Computed values

| formula | symmetry | case | method | calculated band gap [eV] |
|---|---|---|---|---|
| rhombohedral rubidium bromate | R3m | start: HSE06 | GW (G₀W₀@HSE06) | 7.4 |
| tetragonal BaSiAs2 | I-42d | - | HSE06 | 1.1 |
| rhombohedral lanthanum borate | R-3c | - | DD-r2SCANH with spin-orbit coupling | 7.8 |
| orthorhombic ScRh3B | Pmm2 | - | r2SCAN | 0.0 |
| cubic Cs2HgZnF6 | Fm-3m | - | HSE06 | 3.8 |
| tetragonal RbLa(O2)2 | I4/mcm | non-spin-polarized | HSE06 | 5.1 |
| cubic KNaF2 | Fd-3m | - | HSE06 | 8.3 |
| monoclinic Hg2Cd3S4Cl2 | Cm | - | DD-RSH-CAM with spin-orbit coupling | 2.4 |
| cubic AuCdAl | F-43m | - | r2SCAN | 0.0 |
| trigonal CIPSe | P31c | - | r2SCAN | 1.1 |
| hexagonal Sc2VW2C5 | P-6m2 | - | r2SCAN | 0.0 |
| orthorhombic CsZnScTe3 | Cmcm | - | HSE06 | 1.8 |